Calculated properties

formula, space group, case, method, remark, result
"molybdenum cluster (4 atoms) on SiO2 (α-cristobalite, (101) surface, 4.9 NH2 per nm²)", -, "lowest-lying isomer found, unreacted with the support", DFT (PBEsol), "the same calculation in r2SCAN+rVV10 missed its lab check; may include a change of the surface itself; rests on an intact structure that is metastable against reacting with the surface; the program warned about an electronic state; the surface is metastable, as it has a lower form", energy to detach one atom as an isolated adatom 4.94 eV
"Br adsorbed on clean Si(100)-p(2×2) with tilted dimers, 8.5 atoms/nm²", -, "removal of one surface atom as SiBr4(g), A = 1.18 nm² per surface cell", HSE06//r²SCAN+rVV10, "not checked against measurements; a rebuilt layer, which a real surface needn't reach; an upper bound", "removal energy (at the easiest site found, with any ligands taken from the surface) 1.09 eV"
amorphous In-Ga-Zn oxide (In:Ga:Zn = 10:1:1), -, "In atom (bonded to 5 O; 3.56 Å from the defect) at an O vacancy holding two H (charge 0; as two H on metals; the missing O was bonded to 2 In, 1 Ga and 1 Zn; nearest metals Ga at 2.2 Å, Zn at 2.2 Å, In at 2.2 Å, In at 2.3 Å and In at 3.6 Å)", LAK on r²SCAN geometries, "such values missed their lab check, which had only other elements; a learned potential made the glass", quadrupole coupling C_Q of ¹¹⁵In -121 MHz
gas-phase dissociative ionization e⁻ + FeCpEt(CO) → FeCpEt + CO⁺ + 2 e⁻, -, -, B2GP-PLYP-D3(BJ)//ωB97X-D3(BJ), not checked against measurements; a ground state's spin is unsure, thermochemical threshold energy at 0 K 15.55 eV
C-doped antipolar orthorhombic Pbca HfO2 with 6.25% of the cation sites occupied by C, -, "cell and ions relaxed to zero stress, single Hf30C2O64 SQS cell", HSE06 on r²SCAN+rVV10 geometries, not checked against measurements, calculated band gap (counting any defect levels) 5.53 eV
reaction Ir(acac)(CO)* → Ir(acac)* + CO* on Ir(111), -, acac: acetylacetonate, RPBE//rev-vdW-DF2, -, activation barrier from the adsorbed reactant 0.83 eV
monoclinic gallia, -, "As at the O position (AsO), 3-fold Ga-coordinated O site, mean distance 1.91 Å, total magnetic moment 0 μB for q = +1 and 1 μB for q = 0, metastable configuration for q = +1", HSE06 hybrid DFT, one charge is never the lowest (negative U), transition level above valence band (+1/0) 2.90 eV; transition level below conduction band (+1/0) 1.31 eV
HfZrO4 (hafnium zirconate), "Pc, No. 7", "Cu at the Hf position (CuHf), polar orthorhombic phase, Hf and Zr in alternate (001) planes, charge -2, spin 1/2, about C1 symmetry, nucleus: O with 2 Zr at 2.12 to 2.26 Å and 2 Hf at 2.13 to 2.25 Å, 4.45 Å from the atom with the most spin", DD-PBE0 on HSE06 geometries, -, isotropic ¹⁷O hyperfine coupling a -1.61 MHz; axial ¹⁷O hyperfine coupling b (A∥ = a + 2b) -0.76 MHz; quadrupole coupling eQVzz/h of ¹⁷O -1.53 MHz; net spin on the atom (in its Voronoi cell) 0.004 electrons
substitutional nitrogen impurity (N_O) in amorphous In-Ga-Zn-O of composition In:Ga:Zn = 5:1:6, -, "parent site O, CN = 3: Ga (1.82 Å), Zn (1.85 Å), In (2.06 Å)", HISS, "a learned potential made the glass; not checked against measurements, and a related check on crystals missed; a single hole may be bound too weakly; one site in one model", transition level below conduction band (+1/0) 0.88 eV; transition level below conduction band (0/-1) 0.89 eV; transition level above valence band (+1/0) 1.98 eV; transition level above valence band (0/-1) 1.96 eV
"GaN(10-10), with one NH2 on each top Ga and one H on each top N", -, "reaction N-H* + SiMe3(NMe2) → N-SiMe3* + HNMe2 (first ligand exchange), 0.99 nm² cell", RPBE//r²SCAN+rVV10, not checked against measurements, "adsorption energy before reaction (negative if bound) 0.38 eV; reaction energy (from the separated reactants to the separated products) 0.39 eV; reaction energy (from the separated reactants to the adsorbed products, before desorption) 0.60 eV; desorption energy of the gaseous product -0.21 eV"
Pd_3/Gr, -, "lowest-lying isomer found, unreacted with the support", DFT (PBEsol), the same calculation in r2SCAN+rVV10 missed its lab check, binding energy per atom against isolated adatoms (positive if bound) 0.52 eV; energy to detach one atom as an isolated adatom 0.93 eV; energy per atom relative to the bulk metal 2.38 eV; binding energy per atom against free atoms (positive if bound) 2.06 eV
reaction Al(CH3CH(CH2)CH3)2(acac)* → Al(CH3CH(CH2)CH3)2* + acac* on Al-terminated RuAl(100), -, acac: acetylacetonate, harmonic transition-state theory on optB88-vdW//rev-vdW-DF2, "the same calculation in rev-vdW-DF2 missed its lab check on barriers; a lower path, on which other bonds change too, may exist; a much lower path may exist; no saddle, and the path may rise further", "log10 of the forward rate constant in s⁻¹ (200 °C) -10.8; log10 of the forward rate constant in s⁻¹ (300 °C) -6.3; log10 of the forward rate constant in s⁻¹ (400 °C) -3.1; log10 of the backward rate constant in s⁻¹ (300 °C, per site at unit coverages) 6.6; log10 of the reaction probability per collision from the gas (300 °C) -0.3"
the gas-phase reaction MoO2(acac)2 → MoO(acac)2 + O, -, acac: acetylacetonate, a collision-limit estimate on ωB97M(2)//PBE0-D3(BJ) with Lindemann falloff, not checked against measurements; a ground state's spin is unsure; the products need a change of spin, "log10 of an upper bound on the rate constant in s⁻¹ (300 °C, in 100 Pa of N2) -30.9"
wurtzite aluminium nitride, -, "vacancy–Ge complex (VAl–GeAl), in the most stable geometry along its diffusion pathway", DFT (PBEsol), a rival form or path lies close; not checked against measurements, "lowest principal value of the elastic dipole (positive if it expands the crystal) (charge -2, Fermi level at the valence band top) -8.5 eV; middle principal value of the elastic dipole (positive if it expands the crystal) (charge -2, Fermi level at the valence band top) 15.5 eV; highest principal value of the elastic dipole (positive if it expands the crystal) (charge -2, Fermi level at the valence band top) 15.7 eV"
zinc-blende GaAs, F-43m, "W on Ga's site, in the growth that favours it most, with chemical potentials relative to the elements of 0 eV for W and -0.75 eV for Ga", r²SCAN with HSE06 band edges, not checked against measurements, formation energy with Fermi level at valence band top (charge +3) 2.94 eV; formation energy with Fermi level at valence band top (charge +2) 2.32 eV; formation energy with Fermi level at valence band top (charge +1) 1.95 eV; formation energy with Fermi level at valence band top (charge 0) 2.84 eV; formation energy with Fermi level at valence band top (charge -1) 4.07 eV; formation energy with Fermi level in mid gap 2.62 eV
Cr + Ni system (two neutral atoms in free space), -, "head-on impact, CM-frame energies, lowest electronic state obtained", scalar-relativistic MP2, "not checked against measurements; less sure, as one determinant describes the pair poorly", distance of closest approach (at 1 eV) 1.808 Å; distance of closest approach (at 3 eV) 1.492 Å